## Ga3RhY2, film with its surfaces parallel to the (10-10) planes, ca. 14 Å thick, in the ordered crystal's own setting
DFT-PBEsol results
density of states within about 0.2 eV of the Fermi level: 0.499 states/eV per atom

## BaCa8Sr4 (C2/m, No. 12), (110) face, t_film = 15.5 Å
DFT-HSE06 results
work function: 2.7 eV

## AgBGeO4 (I-4)
DFT-r2SCAN results
electron effective mass: 0.40 electron masses

## Co3IrPd2Y8 (Pm, No. 6)
vdW-DF-C09 results
density of states within about 0.4 eV of the Fermi level: 0.624 states/eV per atom

## Zr2TiGeO8 (P1), neutral Ge-on-Zr antisite (site 1 of 2), 36-atom cell
DFT-HSE06 results
mean outward shift of the defect site's first shell of neighbours: -0.138 Å
largest shift of a host atom: 0.229 Å

## Mg2ScZn (P4mm, No. 99), (110) face, t_film = 8.9 Å
DFT-PBEsol results
work function: 3.7 eV

## Pt5Al3 (Pbam), Ni substituting for Pt (next to 5 Al and 7 Pt), 1 in 20
DFT-HSE06 results
substitution energy: 0.6 eV

## Ag2AlCuSe4 (I-4, No. 82), In at the Cu position (In_{Cu}), 1-in-4 replacement
DFT-PBEsol results
density of states within about 0.4 eV of the Fermi level: 0.532 states/eV per atom